Computed values

crystal & space group & theory & bulk modulus [GPa] \\
\hline
ZrTi2Te4 & C2/m & PET-MAD-S 1.6 (machine-learned potential) & 52 \\
VTa5Si2 & P-4m2, no. 115 & PBEsol & 209 \\